With hybrid DFT (HSE06), we obtain for an Al substitutional on La adjacent to a Zr substitutional on La (Al(La)–Zr(La)) in A-La2O3 (charge 0, spin 1/2, about Cs symmetry, nucleus: La with 7 O at 2.40 to 2.65 Å, 4.01 Å from the atom with the most spin, mean of 2 alike) (remark: this charge is never the stable one) a local spin population from Voronoi analysis of 0.004 electrons, a N_d↑ − N_d↓ in the atom's PAW sphere of 0.002 electrons and a f-electron spin density integrated over the atomic PAW sphere of 0.001 electrons. Calculations on the reaction (MeCp)* → cyclo[C(CH2)CHCHCHCH]* + H* on Hf/N-terminated HfN(100) with r²SCAN+rVV10//rev-vdW-DF2 (remark: not checked against measurements) yield a ΔE of reaction with adsorbates at infinite separation of -0.68 eV.